{"formula": "first transition state in the aqueous cleavage of the Si-O bond of Si(OSiH3)2(CH3)-OSiH3 (a cluster model of a low-k organosilicate) by H2O2 (keeping its O-O bond)", "case": "3 further explicit waters, etchant at 1 mol/L, associative path; at this point: Si-O forms and 2 H transfers", "xc": "B3LYP-D4/C-PCM", "distance between the central Si and the leaving O [Å]": 1.696, "imaginary-mode frequency νi (magnitude) [cm-1]": 515, "Si-O distance (forming bond) [Å]": 1.882, "angle between the forming bond and the leaving-group bond [deg]": 91}
{"formula": "third transition state in the aqueous cleavage of the Si-O bond of Si(CH3)(OH)2-OSiH3 (a cluster model of a low-k organosilicate) by HF", "case": "3 further explicit waters, etchant at 1 mol/L, associative path; at this point: Si-O breaks", "xc": "B3LYP-D4/C-PCM", "distance between the central Si and the leaving O [Å]": 2.328, "imaginary-mode frequency νi (magnitude) [cm-1]": 118}
{"formula": "first intermediate in the aqueous cleavage of the Si-O bond of SiH(OH)2-OSiH3 (a cluster model of hydrogen silsesquioxane) by H3PO4", "case": "3 further explicit waters, etchant at 1 mol/L, associative path; at this point: adduct", "xc": "B3LYP-D4/C-PCM", "distance between the central Si and the leaving O [Å]": 1.661}
{"formula": "first transition state in the aqueous cleavage of the Si-O bond of Si(CH(CH3)2)(OH)2-OSiH3 (a cluster model of a low-k film or a silane's monolayer) by water", "case": "3 further explicit waters, in pure water, associative path; at this point: Si-O forms and 2 H transfers", "xc": "B3LYP-D4/C-PCM", "distance between the central Si and the leaving O [Å]": 1.766, "imaginary-mode frequency νi (magnitude) [cm-1]": 738, "Si-O distance (forming bond) [Å]": 1.850, "angle between the forming bond and the leaving-group bond [deg]": 171}
{"formula": "fourth transition state in the aqueous cleavage of the Si-O bond of Si(OSiH3)F2-OSiH3 (a cluster model of SiO2) by H2PO4⁻", "case": "3 further explicit waters, etchant at 1 mol/L, associative path; at this point: H transfer", "xc": "B3LYP-D4/C-PCM", "distance between the central Si and the leaving O [Å]": 1.899, "imaginary-mode frequency νi (magnitude) [cm-1]": 709}
{"formula": "the first transition state in the aqueous cleavage of the Si-O bond of Si(OSiH3)3-OH (a cluster model of SiO2) by HF with acetic acid", "case": "3 further explicit waters, etchant at 1 mol/L, its parts already together, associative path; at this point: Si-F forms and H transfer", "xc": "B3LYP-D4/C-PCM", "distance between the central Si and the leaving O [Å]": 1.652, "imaginary-mode frequency νi (magnitude) [cm-1]": 123, "Si-F distance (forming bond) [Å]": 2.226, "angle between the forming bond and the leaving-group bond [deg]": 82}
{"formula": "second transition state in the aqueous cleavage of the Si-O bond of Si(OH)2-O in the ring Si(OH)2O(SiH2O)4 (a cluster model of SiO2) by HF2⁻", "case": "3 further explicit waters, etchant at 1 mol/L, associative path; at this point: 2 H transfers", "xc": "B3LYP-D4/C-PCM", "distance between the central Si and the leaving O [Å]": 1.933, "imaginary-mode frequency νi (magnitude) [cm-1]": 378}
{"formula": "first-formed intermediate in the aqueous reaction of NH2O⁻ with the SiO2 model cluster Si(OSiH3)2(OH)-OSiH3 that breaks the silicon–oxygen bond", "case": "3 further explicit waters, etchant at 1 mol/L, associative path; at this point: adduct", "xc": "B3LYP-D4/C-PCM", "distance between the central Si and the leaving O [Å]": 1.685}
{"formula": "third intermediate in the aqueous cleavage of the Si-O bond of Si(OPO(OH)2)(OSiH3)2-OSiH3 (a cluster model of SiO2) by water (helped by H3PO4)", "case": "3 further explicit waters, etchant at 1 mol/L, associative path; at this point: adduct", "xc": "B3LYP-D4/C-PCM", "distance between the central Si and the leaving O [Å]": 1.912}
{"formula": "Si(OH)3-OSi(OH)3 in water", "case": "prior to attack on the bond marked by the dash", "xc": "B3LYP-D4/C-PCM", "distance between the central Si and the leaving O [Å]": 1.624}
{"formula": "third intermediate in the aqueous cleavage of the Si-O bond of Si(NH2)2(OH)-OSiH3 (a cluster model of silicon oxynitride) by H3PO4", "case": "3 further explicit waters, etchant at 1 mol/L, associative path; at this point: adduct", "xc": "B3LYP-D4/C-PCM", "distance between the central Si and the leaving O [Å]": 1.696}
{"formula": "first intermediate in the aqueous cleavage of the Si-O bond of Si(CH(CH3)2)(OH)2-OSiH3 (a cluster model of a low-k film or a silane's monolayer) by HF", "case": "3 further explicit waters, etchant at 1 mol/L, associative path; at this point: adduct", "xc": "B3LYP-D4/C-PCM", "distance between the central Si and the leaving O [Å]": 1.815, "new Si–F bond length [Å]": 1.778, "angle between the newly formed bond and the leaving-group bond [deg]": 172}
{"formula": "third intermediate in the aqueous cleavage of the Si-O bond of Si(OSiH3)(OH)2-OSiH3 (a cluster model of SiO2) by water (helped by acetic acid)", "case": "3 further explicit waters, etchant at 1 mol/L, associative path; at this point: adduct", "xc": "B3LYP-D4/C-PCM", "distance between the central Si and the leaving O [Å]": 1.923}
{"formula": "first transition state in SiO2 hydrolysis in liquid water, modeled as Si-O bond breaking in the Si(OH)3-OSi(OH)3 cluster", "case": "4 further explicit waters, in pure water, associative path; at this point: Si-O forms and 2 H transfers", "xc": "B3LYP-D4/C-PCM", "distance between the central Si and the leaving O [Å]": 1.741, "imaginary-mode frequency νi (magnitude) [cm-1]": 495, "Si-O distance (forming bond) [Å]": 1.808, "angle between the forming bond and the leaving-group bond [deg]": 176}
{"formula": "the second transition state in the aqueous cleavage of the Si-O bond of Si(CH3)2(OH)-OSiH3 (a cluster model of a low-k organosilicate) by OH⁻", "case": "3 further explicit waters, etchant at 1 mol/L, associative path; at this point: Si-O breaks", "xc": "B3LYP-D4/C-PCM", "distance between the central Si and the leaving O [Å]": 2.297, "imaginary-mode frequency νi (magnitude) [cm-1]": 154}
{"formula": "the first intermediate in the aqueous cleavage of the Si-O bond of SiF3-OSi(OH)3 (a cluster model of SiO2) by H3PO4 with H3O⁺", "case": "3 further explicit waters, etchant at 1 mol/L, its parts already together, associative path; at this point: adduct", "xc": "B3LYP-D4/C-PCM", "distance between the central Si and the leaving O [Å]": 1.636}